- substitutional CN on the S site in a freestanding 2H-MoS2 monolayer: HSE06 (remark: a lower bound, as the guest's own compounds aren't counted; not checked against measurements) zero-charge formation energy under molybdenum-rich conditions, with carbon from graphite and nitrogen from N2 gas 2.48 eV, zero-charge formation energy under sulfur-rich conditions, with carbon from graphite and nitrogen from N2 gas 3.94 eV
- SiH2Cl2 adsorbed on Si-terminated ZrSi2(021) (axes c < a < b): detailed balance with unit sticking on rev-vdW-DF2 (remark: this method missed its lab check on binding energies) log10 k_des (s⁻¹) at 200 °C 11.8, log10 k_des (s⁻¹) at 300 °C 12.5, log10 k_des (s⁻¹) at 400 °C 12.9
- amorphous In-Zn oxide (In:Zn = 1:1), Zn atom (neighbours O at 1.96, 2.02 and 2.04 Å; nearest metal Zn at 2.78 Å; 1.72 Å from the defect) with the most spin in its sphere at an O vacancy (charge +1; the missing O was bonded to 1 In and 2 Zn; nearest metals Zn at 1.7 Å, Zn at 1.9 Å, In at 2.4 Å, In at 3.4 Å and Zn at 3.6 Å): LAK on r2SCAN geometries (remark: not checked against measurements; a learned potential made the glass; it may ionize in a larger cell; the isotropic part lacks core polarization; this form is never the stable one in HSE06) a_iso(⁶⁷Zn) 381 MHz, smallest-magnitude principal value of the ⁶⁷Zn hyperfine tensor 370 MHz, ⁶⁷Zn hyperfine tensor eigenvalue of second-largest magnitude 370 MHz, principal ⁶⁷Zn hyperfine coupling constant of largest magnitude 403 MHz
- a-InGaZnO (In:Ga:Zn = 10:1:1), Zn atom (with a share of the trapped electrons; neighbours O at 1.91 and 1.93 Å; nearest metal In at 2.57 Å; 4.62 Å from the defect) at interstitial H (charge -1; as a hydroxyl; nearest metals In at 2.6 Å, Ga at 2.6 Å, Ga at 2.8 Å, In at 2.8 Å and In at 3.1 Å): LAK ΔSCF on r2SCAN geometries (remark: not checked against measurements; a learned potential made the glass; it may ionize in a larger cell; metals trap two of the electrons, and in HSE06 such forms are almost never as stable as charge +1; includes a lasting rearrangement of the glass; without the cell's charged background, about 0.2 eV higher per unit of positive charge) Zn 2p XPS binding energy shift vs. the mean over Zn atoms in the defect-free film 0.53 eV